DFT results

We ran ωB97M-V//ωB97X-D3(BJ) on the gas-phase dissociation TiCl(OMe)3⁺ → TiCl(OMe)2 + OCH3⁺ (rearranged) (remark: not checked against measurements) and found that its fragmentation energy at 0 K is 1.60 eV.

We ran PBEsol + defect scattering theory on chlorine displaced off-center from the tantalum lattice site in Ta (Im3̄m) and found that its residual resistivity per atomic percent in the dilute limit is 6.69 μΩ cm per at.%.

We ran LAK on r2SCAN geometries on an O atom (neighbours Ga at 1.94 Å (which has 5 O), Ga at 1.97 Å (3 O), Zn at 1.99 Å (4 O), Zn at 2.15 Å (5 O); 2.97 Å from the defect) at an O vacancy (charge +1; the missing O was bonded to 1 In and 2 Ga; nearest metals Ga at 1.7 Å, In at 2.0 Å, Ga at 2.4 Å, Zn at 2.7 Å and Ga at 3.6 Å) in amorphous phase of In-Ga-Zn-O with 1:2:1 cation stoichiometry (remark: not checked against measurements; a learned potential made the glass; this form is never the stable one in HSE06) and found that its ¹⁷O isotropic hfcc is -36.6 MHz, its principal value of A(¹⁷O) with the smallest magnitude is -26.8 MHz, its ¹⁷O hyperfine coupling Ayy (intermediate-magnitude principal value) is -27.2 MHz and its largest-magnitude ¹⁷O A-tensor principal component is -56.0 MHz.

When H2 adsorbed on amorphous Ta₂O₅ (4.7 OH/nm²) after dissociative adsorption of MoCl₅ to MoCl₄* and Cl* (one surface O transferred to Mo in the relaxed product) (slab cell with a surface area of 1.27 nm²) is calculated with optB88-vdW//r2SCAN+rVV10 (remark: not checked against measurements; one patch of a glass that a learned potential made; the precursor's own reaction is doubtful; the reference surface relaxed to a lower form; the slab has a lower form), the adsorption energy of the intact molecule, negative when bound is -0.13 eV.

We ran PBEsol on r2SCAN geometries on Ag replacing Si in TiSi₂ (Fddd) (rich limits from the elemental reference phases or the onset of spontaneous vacancy formation, neglecting secondary compound phases) (remark: not checked against measurements) and found that its defect formation energy of dissolved Ag, Ti-rich chemical potentials, bulk Ag reference is 1.45 eV and its defect formation energy of dissolved Ag, Si-rich chemical potentials, bulk Ag reference is 2.46 eV.

We ran ωB97M-V/C-PCM//B3LYP-D4 with no outer waters on the aqueous equilibrium [Hg(H2O)6]²⁺ + C3H3N2⁻ ⇌ [Hg(C3H4N2)(OH)(H2O)]⁺ + 4 H2O (ligand, in any protonation state: imidazole) (remark: the same calculation in ωB97M-V/SMD missed its lab check) and found that its log K for binding at 25 °C is 32.2.

When an inhibitor layer of (dimethylamino)trimethylsilane (bound by SiMe3(NMe2) → SiC5H14N* + H*) on bare Si-Co-Si-terminated CoSi₂(111) surface (slab cell with a surface area of 1.10 nm²) is calculated with r2SCAN+rVV10 (remark: this method missed its lab check on layers' densities and losses), the saturation coverage, until sites run out or further molecules gain over 0.6 eV less than the first is 2.7 molecules per nm².

We ran r²SCAN on an O atom (bonded to 3 In and 1 Zn; 3.17 Å from the defect) at interstitial H (charge +1; as a hydroxyl; nearest metals Zn at 2.4 Å, In at 2.5 Å, Zn at 2.6 Å, In at 2.6 Å and In at 2.7 Å) in amorphous oxide of In and Zn in the atomic ratio 1:1 (remark: such values missed their lab check; a learned potential made the glass) and found that its C_Q (e²qQ/h) of ¹⁷O is -2.25 MHz and its η (EFG) is 0.73.

We ran HISS on a Si dangling bond (O_3≡Si•) near the nitrided SiO₂/Si(001) interface (5.8 Å into the amorphous SiO2 from interface 1, total charge 0, reaction: Si• + H2 → Si-H + H) (remark: one path at one site in one model; the same calculation in HSE06 missed its lab check) and found that its energy change from the isolated neutral dangling bond and gaseous H₂ to the initial state is 0.52 eV, its apparent reaction barrier measured from the isolated neutral dangling bond and gaseous H₂ is 0.94 eV, its final-state energy relative to the isolated neutral dangling bond and gas-phase H₂ is 0.65 eV and its energy of the separated products relative to the separated reactants is 0.33 eV.

When Ru replacing Al in alpha-AlF₃ (R3̄c) (atoms exchanged with reservoirs of the pure elements) is calculated with rev-vdW-DF2 with HSE06 band edges (remark: not checked against measurements), the defect formation energy at mid-gap is 8.83 eV and the thermodynamically stable charge state at EF = E_VBM + Eg/2 is 0.00 e.

We ran RPBE on rescaled r2SCAN geometries on a free-standing 1.77 nm thick (111) film of RuSi (Pm-3m) (21 atomic layers, both faces Si-terminated) (remark: this method missed its lab check on elements' work functions) and found that its work function Φ is 4.87 eV.

When gaseous POF2 (name: difluorooxophosphorus) is calculated with ωB97M-V without VV10//ωB97X-D3(BJ) (remark: not checked against measurements), the isotropic static electronic polarizability is 4.20 Å^3.

We ran r2SCAN with spin–orbit coupling + Boltzmann transport on YCu₂Si₂ (I4/mmm) (remark: the same calculation in r2SCAN missed its lab check) and found that its ρph along the a axis at 373 K is 13.1 uOhm cm, its c-axis phonon-limited resistivity at 373 K is 12.8 uOhm cm and its ρph,avg at 373 K (average over directions) is 13.0 uOhm cm.

When cyclo[C(O)CHCHCHCHCHCHCH]* + O* → cyclo[C(O)CCHCHCHCHCHCH]* + OH* on Cu(111) is calculated with rev-vdW-DF2 (remark: this method missed its lab check), the Ea relative to separately adsorbed reactants is 1.12 eV.

When a 5-layer stack of WSe2 in AbA BcB AbA BaB CbC stacking (atomic planes listed from the bottom, A/B/C for anions and a/b/c for cations) is calculated with optB86b-vdW (remark: not checked against measurements), the calculated bandgap energy is 1.07 eV.

When a Zn atom (bonded to 5 O at 1.95 to 2.30 Å) in amorphous In-Zn oxide (In:Zn = 1:2) (defect-free, quenched sample 2) is calculated with LAK on r2SCAN geometries (remark: such values missed their lab check; a learned potential made the glass), the electric quadrupole interaction constant C_Q(⁶⁷Zn) is 16.1 MHz.

We ran r2SCAN+rVV10 on the polar Pca2₁ phase of ZrO₂ with 6.25 cat.% Ge ((001) film, equibiaxial strain 0%, one SQS realization, cell contents Zr₃₀Ge₂O₆₄) (remark: not checked against measurements) and found that its cell length a is 5.296 angstrom, its lattice parameter b is 5.042 angstrom and its lattice constant c is 5.069 angstrom.

When BF(ads) on Ir(111) is calculated with optB88-vdW//rev-vdW-DF2 (remark: the same calculation in rev-vdW-DF2 missed its lab check), the formation energy w.r.t. BH₃(g) + HF(g) + H₂(g) is -3.28 eV.

When Rh replacing Hf in HfZrO₄ (Pc) (-1 charge state, polar o-phase, Hf and Zr ordered on alternate (001) planes) is calculated with r²SCAN (remark: such values missed their lab check, which had only other elements), the Zr 3d initial-state CLS (binding-energy scale, perfect-crystal reference) of one atom at a distance of 3.1 Å from the defect centre is -0.14 eV, the ΔEB(Zr 3d) relative to the perfect crystal (initial state, mean of 2 atoms 3.4 Å from the defect centre) is -0.15 eV, the Zr 3d initial-state CLS (binding-energy scale, perfect-crystal reference) of one atom at a distance of 3.6 Å from the defect centre is -0.22 eV, the Zr 3d initial-state CLS (binding-energy scale, perfect-crystal reference) of one atom at a distance of 3.7 Å from the defect centre is -0.26 eV and the Zr 3d initial-state CLS (binding-energy scale, perfect-crystal reference) of one atom at a distance of 4.2 Å from the defect centre is -0.33 eV.

When the reaction N-H* + Ru(cymene)(chd) → N-Ru(cymene)(chd·H)* (Ru(cymene)(chd) = (1,3-cyclohexadiene)(p-cymene)ruthenium) on AlN(0001) with θ(NH₂) = 0.75 and θ(NH₃) = 0.25 per top-layer Al atom (lateral cell area 1.00 nm², under 10 Pa of gas) is calculated with transition-state theory on rev-vdW-DF2//r2SCAN+rVV10 (remark: this method missed its lab check on sticking probabilities; a higher saddle may lie on the way; a lower path may exist; crowded by its periodic images; includes a surface proton's move; the polar slab has an unscreened field; the product can fall back, so it assumes a further step that takes 1 s), the log10(r_net / s⁻¹) per site at 150 °C, competing reactions neglected is -24.2, the log10(r_net / s⁻¹) per site at 250 °C, competing reactions neglected is -22.6, the log10(r_net / s⁻¹) per site at 350 °C, competing reactions neglected is -21.4 and the log10(r_net / s⁻¹) per site at 450 °C, competing reactions neglected is -20.6.

We ran HSE06 ΔSCF on r2SCAN+rVV10 geometries on an O atom (bonded to H and C, and to Zr of the surface; donating an H bond to O) of intact adsorbed hexafluoroacetylacetone (enol) on clean monoclinic ZrO₂(1̄11) slab (adsorbed at a surface density of 0.75 × 10¹⁴ per cm²) (remark: not checked against measurements; at best metastable, as a reacted form is lower) and found that its core-level O 1s binding-energy shift (relative to O bonded to H and C in gaseous Hhfac) is -1.98 eV.

When the band of the Si-H stretch of SiH bonded to three Si (5 modes per cell) at the reacting site before the step Si-H* + SiMe3(NMe2) → Si-SiMe3* + HNMe2 on Si(111):H with one H on every atop site (A_cell = 1.2 nm²) is calculated with rev-vdW-DF2 (remark: not checked against measurements), the IIR per cell (E ⊥ surface) is 76 km/mol.

We ran GGA-PBEsol on wurtzite AlN containing 8.33 at.% neodymium relative to total cations (no applied stress, one quasirandom Al₄₄Nd₄N₄₈ supercell, single-domain homogeneous reversal by way of the h-BN-type structure) (remark: the same calculation in r2SCAN+rVV10 missed its lab check; real films switch at far lower fields) and found that its ideal coercive field from the steepest point of the switching energy profile, forward is 27.0 MV/cm and its intrinsic coercive field from max. dE/dP along the path, backward switching is 26.8 MV/cm.

We ran HSE06 + Boltzmann transport with a constant mean free path on BaPb (Cmcm) (r2SCAN structure, axes c < a < b) (remark: not checked against measurements) and found that its [ρ(B) − ρ(0)]/ρ(0) (orbital, B ⊥ J, mean of three axes, Bλ = 100 T nm) is 1.5 %, its [ρ(B) − ρ(0)]/ρ(0) (orbital, B ⊥ J, mean of three axes, Bλ = 1000 T nm) is 91 %, its longitudinal orbital MR (three-axis average, field × mean free path = 100 T nm) is 0.43 % and its longitudinal orbital MR (three-axis average, field × mean free path = 1000 T nm) is 8.9 %.